First-principles data

rock-salt magnesium oxide, N–N complex (N_O–N_O), charge +3, spin 1/2, about C2v symmetry, nucleus: N with 1 N at 1.19 Å and 6 Mg at 2.17 to 2.54 Å, part of the defect and with the most spin
functional: DD-PBE0 on HSE06 geometries
isotropic ¹⁴N hyperfine coupling a: 10.7 MHz
axial ¹⁴N hyperfine coupling b (A∥ = a + 2b): 27.1 MHz
quadrupole coupling eQVzz/h of ¹⁴N: 3.84 MHz
net spin on the atom (in its Voronoi cell): 0.462 electrons

α-cristobalite SiO2(101) with 4.9 single silanols per nm², then modified (added HF: 0.6 per nm²), recoil ejection of SiF from the surface, kick along the outward normal to the group SiF as a whole, which has 3 Si-O bonds to the surface and whose Si lies 3.13 Å below the highest atom, 1.63 nm² cell at 0 K, one trajectory after a recoil of 27.94 eV
functional: r2SCAN molecular dynamics
magnetic moment within the SiF's atomic spheres (at 5.08 fs): 0.00 μB
magnetic moment within the SiF's atomic spheres (at 10.34 fs): 0.00 μB
magnetic moment within the SiF's atomic spheres (at 16.95 fs): 0.30 μB
magnetic moment within the SiF's atomic spheres (at 24.15 fs): 0.25 μB
magnetic moment within the SiF's atomic spheres (at 32.2 fs): 0.07 μB
magnetic moment within the SiF's atomic spheres (at 41.64 fs): 0.01 μB

hydroxylated monoclinic HfO2(-111), with 2.3 terminal OH and 2.3 bridging OH per nm², N atom (bonded to 2 C and Si, and to Hf of the surface) of intact adsorbed SiH2(NMe2)2, coverage 0.76 per nm²
functional: r2SCAN on r2SCAN+rVV10 geometries
remark: a bond of the surface opens
Bader charge of N (ground state): -1.51 e
Bader charge of N (with the core hole, counting its charge): -1.32 e
adsorbate's gain of Bader electrons with the core hole (which overstates the charge transfer): 0.22

Ru(10-10) with 1.1 F/nm² on the terrace, etch step *RuO2 + *F → RuO2F(g) (the Ru is an adatom, and takes F from the terrace), 0.92 nm^2 surface supercell
functional: RPBE//r2SCAN+rVV10
remark: not checked against measurements; its electronic state is in doubt; r2SCAN+rVV10's magnetism here may be an artefact
reaction energy (to the adsorbed products, before desorption): 0.37 eV

amorphous Al2O3 with 7.2 F/nm², ligand transfer F* + AlCl2(CH3) → Cl* + AlFCl(CH3), which hands Cl to a top Al atom (originally bonded to 2 O and 2 F), 1.11 nm^2 surface supercell
functional: HSE06-D3(BJ)//r2SCAN+rVV10
remark: r2SCAN+rVV10 missed its lab check on barriers; a higher saddle may lie on the way; one patch of a glass that a learned potential made; the surface is metastable, as it has a lower form
activation barrier (from the adsorbed state): 0.70 eV
transition-state energy (relative to the separated reactants): -1.30 eV
reverse barrier (from the adsorbed products): 0.22 eV
overall barrier (largest rise from any state to a later one, desorption included): 1.96 eV

wurtzite ZnO doped with Y (4.17% of cation sites), charge-compensated by cation vacancies (2.08% of cation sites), stress-free, single Zn45Y2O48 special quasirandom structure, lowest-barrier path found without constraints for polarization reversal in 48 formula units
functional: r²SCAN
remark: not checked against measurements
switching barrier: 51.1 meV per formula unit

c-boron nitride, C–S complex (C_B–S_N), charge +1, spin 1/2, about C3v symmetry, nucleus: N with 1 C at 1.46 Å and 3 B at 1.56 to 1.61 Å, 1.46 Å from the atom with the most spin, mean of 3 alike
functional: HSE
net p spin on the atom (in its PAW sphere): -0.012 electrons

zinc-blende gallium antimonide (space group F-43m), substitutional Cr on the Ga site (Cr_Ga), spin magnetic moments of 3 and 4 μB in charge states 0 and -1, respectively
functional: HSE06 + one-dimensional multiphonon theory
remark: may be a broken-symmetry spin state; from an extrapolated curve; such values missed their lab check badly, and real capture can be far faster
direct multiphonon capture cross-section at 300 K (hole capture at charge -1): 2.2e-14 cm²
direct multiphonon capture cross-section at 150 K (hole capture at charge -1): 5.9e-15 cm²
direct multiphonon capture coefficient at 300 K (hole capture at charge -1): 3.9e-07 cm³/s
activation energy of the capture cross-section near 300 K (hole capture at charge -1): 0.03 eV